Computed values

Mn₃PdP₂ [Pmc2₁]
functional: r²SCAN
bulk elastic modulus: 96 GPa

ScMg₂Pd₂ [C2/m]
functional: r²SCAN
elastic tensor component C11: 141 GPa
elastic tensor component C12: 93.0 GPa
elastic tensor component C13: 45.4 GPa
elastic tensor component C22: 126 GPa
elastic tensor component C23: 53.7 GPa
elastic tensor component C33: 162 GPa

YNiRu₂B [P4/mmm]
functional: r²SCAN
intraband plasma frequency: 4.12 eV
Fermi velocity v_F (rms): 3.71 ×10⁵ m/s
ρ_0λ product: 12.4 ×10⁻¹⁶ Ω m²
minimum plasma frequency: 2.90 eV
ω_p,max: 4.61 eV
figure of merit ρλ along the optimal transport axis: 10.0 ×10⁻¹⁶ Ω m²

NaFeNbS₃ [P2₁/m]
functional: r²SCAN shifted to the HSE06 gap
calculated E_onset − E_g: 0.42 eV
direct-transition absorption onset at α = 10 × 10⁴ cm⁻¹: 1.31 eV
direct absorption coefficient at 589 nm: 23 per μm
maximum theoretical PV efficiency for a 0.5-micrometer-thick absorber (direct absorption only): 20.2 %

Na3La3ZrTe8 [R-3m]
functional: r²SCAN+rVV10
closest Zr–Te contact distance: 2.96 Å
closest La–Te contact distance: 3.20 Å
closest Na–Te contact distance: 3.21 Å

Sr₃Pd₄Si₂ [C2/m]
functional: r²SCAN
unscreened free-carrier plasma energy ħω_p: 3.95 eV
minimum unscreened plasma energy over polarizations: 1.31 eV
energy of the lowest plasmon mode: 11.56 eV
LSPR quality factor −ε′/ε″ (λ = 633 nm): 0.56
total solar absorptance of an opaque surface: 40 %
visible light transmission (VLT) through a 10 nm film: 45 %

Y₄NiMn₃O₁₂ [P-1]
functional: r²SCAN+U
formation enthalpy: -2.95 eV atom⁻¹

SrPrCuSe₃ [Pnma]
functional: r²SCAN+rVV10
B/G: 1.80
speed of longitudinal sound waves: 3.93 km/s
transverse sound velocity: 2.22 km/s
average sound velocity: 2.47 km/s
Debye temperature (Θ_D): 249 K
κ_L,min: 0.54 W/(m·K)

Ba2Pt6GeB [R-3m]
functional: r²SCAN
perceptual lightness L*: 78
a* (CIELAB colour): 0.00
color parameter b*: 3
C*_ab: 3

C₆H₉ClN₂O₂ [C2/c]
functional: r²SCAN+rVV10
V_zz(Cl): 2.30 ×10²¹ V/m²
asymmetry parameter of the electric field gradient at Cl: 0.97
modulus of the chlorine nuclear quadrupole coupling e²Qq/h: 4.55 MHz
highest-frequency Cl NQR line: 2.61 MHz

Li6CuCl8 [I4/mmm]
functional: r²SCAN shifted to the HSE06 gap
ordinary-ray index of refraction at a wavelength of 589 nm: 1.76
index of refraction along c at a wavelength of 589 nm: 1.82

BaCo₂P₂ [I4/mmm]
functional: r²SCAN
modulus of the cobalt nuclear quadrupole coupling e²Qq/h: 18.3 MHz
highest-frequency Co NQR line: 3.92 MHz
V_zz(P): 0.11 ×10²¹ V/m²
asymmetry parameter of the electric field gradient at P: 0.00

K₂Zn₂O₃ [P2₁/c]
functional: r²SCAN
V_zz(K): 4.48 ×10²¹ V/m²
asymmetry parameter of the electric field gradient at K: 0.71
modulus of the potassium nuclear quadrupole coupling e²Qq/h: 6.52 MHz
highest-frequency K NQR line: 3.52 MHz
V_zz(Zn): 4.95 ×10²¹ V/m²
asymmetry parameter of the electric field gradient at Zn: 0.21

CsLaCdTe3 [Cmcm]
functional: r²SCAN+rVV10
VB1–VB2 splitting: 0.00 eV

Gd2Re3B6 [C2/c]
functional: r²SCAN
formation enthalpy: -0.55 eV atom⁻¹

DyAuIn [P-62m]
functional: r²SCAN
spectral reflectance R(λ) at 450 nm: 48 %
spectral reflectance R(λ) at 550 nm: 59 %
spectral reflectance R(λ) at 633 nm: 55 %
spectral reflectance R(λ) at 650 nm: 56 %

Ti₂VO₄ [Fdd2]
functional: r²SCAN+U shifted to the HSE06 gap
real part of the refractive index for E ∥ a at 589 nm: 2.95
refractive index for 589 nm light polarised parallel to the b-axis: 2.73
index of refraction along c at a wavelength of 589 nm: 2.87

Rb₃NaPb₂F₉ [P-3m1]
functional: r²SCAN
number of 4p electrons per rubidium atom in filled states: 6.0
normalized first moment of the occupied Rb 4p projected density of states about E_F: -10.14 eV
number of 6s electrons per lead atom in filled states: 1.6
normalized first moment of the occupied Pb 6s projected density of states about E_F: -5.54 eV
number of 6p electrons per lead atom in filled states: 0.7
normalized first moment of the occupied Pb 6p projected density of states about E_F: -4.74 eV

Na₃AuGe₄ [Pmmn]
functional: r²SCAN
formation enthalpy: -0.21 eV atom⁻¹

Y3Mo2N6 [I4/mmm]
functional: r²SCAN
ε_2^inter(0.5 eV): 39
ε_2^inter(0.75 eV): 26
ε_2^inter(1 eV): 15
ε_2^inter(1.25 eV): 6.3
ε_2^inter(1.5 eV): 4.5
ε_2^inter(2 eV): 3.4

TlWOCl₄ [C2/m]
functional: r²SCAN+U+rVV10
DOS effective mass m*_DOS (holes): 1.9 m0
valence band effective density of states N_v at 300 K: 6.3e+19 cm^-3
valence-band separation E_v1 − E_v2 within the VBM spin channel: 0.88 eV

Ba₈Mn₃N₈ [C2/m]
functional: HSE
calculated energy gap for one spin direction: 0.60 eV

NbRuPd [Cmcm]
functional: r²SCAN
ε_2^inter(0.5 eV): 59
ε_2^inter(0.75 eV): 34
ε_2^inter(1 eV): 25
ε_2^inter(1.25 eV): 29
ε_2^inter(1.5 eV): 37
ε_2^inter(2 eV): 39

Ag₂SbO₄ [P4₁22]
functional: r²SCAN shifted to the HSE06 gap
calculated E_onset − E_g: 0.02 eV
direct-transition absorption onset at α = 10 × 10⁴ cm⁻¹: 1.55 eV
maximum theoretical PV efficiency for a 0.5-micrometer-thick absorber (direct absorption only): 32.6 %